Computed values

V4Zn5 [I4/mmm] by GGA-PBE => average DOS within approximately ±0.2 eV of the Fermi level 0.695 states/eV per atom
TaSe2, 2D sheet by r²SCAN => average DOS within approximately ±0.2 eV of the Fermi level 0.566 states/eV per atom
tetragonal Mo2B [I4/mcm] by optB88-vdW => average DOS within approximately ±0.2 eV of the Fermi level 0.722 states/eV per atom
hcp Ag [P6_3/mmc] by LDA => average DOS within approximately ±0.2 eV of the Fermi level 0.276 states/eV per atom, mean Fermi velocity ⟨vF⟩ 13.39 10⁵ m/s
Pb2Pd3As [R-3m] by GGA-PBE => average DOS within approximately ±0.2 eV of the Fermi level 0.355 states/eV per atom
1T-PtTe2, +2% axial strain in the [0001] direction by r2SCAN+rVV10 => average DOS within approximately ±0.2 eV of the Fermi level 0.390 states/eV per atom, mean Fermi velocity ⟨vF⟩ 5.356 10⁵ m/s, E_strained − E_unstrained 0.789 meV atom⁻¹, uniaxial stress σ (positive in tension) 0.539 GPa
ZnSiN2 [P-6m2] by LDA => average DOS within approximately ±0.2 eV of the Fermi level 0.376 states/eV per atom
Au3Pd [Pmmn] by r²SCAN => average DOS within approximately ±0.2 eV of the Fermi level 0.271 states/eV per atom